- CoNiInSb (Pmma), +3% biaxial strain in the (100) plane: PBEsol volume 17.3 Å³/atom
- tetragonal Cu5 Rh1 (P4/mmm): r²SCAN calculated band gap 0.00 eV
- Ni3Au2CuSn2 (Pm), +2.4% uniaxial strain along [100]: r2SCAN+SOC density of states within about 0.2 eV of the Fermi level 0.541 states/eV per atom
- MnRhNiAl (Pmmm): PBEsol orbital moment of the most magnetic element 0.016 μB
- MnGeBr4 (C2/m), on the lattice of MnGeCl4: HSE06 magnetic moment 0.83 μB/atom
- tetragonal Co1 Ga5 Lu1 (P4/mmm), [110] axis strained uniaxially by +1.6%: BLYP density of states within about 0.2 eV of the Fermi level 0.297 states/eV per atom
- orthorhombic Mg5 Sc3 (Cmmm): PBEsol (remark: without LO-TO splitting) highest zone-center phonon 266 cm-1
- NbNi4 (I4/m): SevenNet-0 (machine-learned potential) bulk modulus 213 GPa